Computed values

1. h-boron nitride, Be-on-B substitution complexed with N on the B site, at the measured lattice, charge 0, spin 1/2, about Cs symmetry, nucleus: B with 3 N at 1.43 to 1.48 Å, 2.47 Å from the atom with the most spin: HSE06 (remark: in a test radical the isotropic part was over 25% off the all-electron value) isotropic component of the boron-11 hyperfine interaction -3.05 MHz, ¹¹B anisotropic hyperfine constant b (A∥ = a + 2b) 0.70 MHz